First-principles data

formula & space group & method & result \\
\hline
Lu3HfPt4Sn4 & I-42m & r2SCAN, with independent particles & film's extinction coefficient k at 193 nm 2.18; film's refractive index n at 193 nm 1.88; thickness for an optical density of 3 at 193 nm 49 nm \\
NiWO4 & P2/c & r2SCAN+U with the gap of HSE06, with independent particles & film's extinction coefficient k at 193 nm 1.46; film's refractive index n at 193 nm 2.17 \\
Nb2CSb & R3m & r2SCAN, with independent particles & film's extinction coefficient k at 193 nm 2.68; film's refractive index n at 193 nm 2.02 \\
Sr4Al2TaNbO12 & P4/mmm & r2SCAN with the gap of HSE06, with independent particles & film's extinction coefficient k at 193 nm 1.11; film's refractive index n at 193 nm 2.39 \\